We ran DFT-HSE06 on Ge3Si2As [R-3m] and found that its theoretical least direct gap is 0.52 eV.
We ran DFT-HSE06 on HgAl2GeAs4 [I-42m, No. 121] and found that its theoretical least direct gap is 1.32 eV and its theoretical band gap with spin-orbit coupling is 1.20 eV.
We ran r2SCANh on Bi2Ti2O7 [P3_1, No. 144] and found that its theoretical least direct gap is 3.75 eV, its theoretical band gap with spin-orbit coupling is 3.59 eV, its density is 7.32 g/cm³ and its energy above competing phases is 24 meV/atom. In the lab, Bi2Ti2O7 (Fd-3m) shows a band gap of 3.0 eV. In the lab, Bi2Ti2O7 (pyrochlore, Fd-3m) shows a band gap of 2.8 eV (approximate).
When KGaS2 [C2/c, No. 15] is calculated with r2SCAN+rVV10, the theoretical least direct gap is 3.26 eV.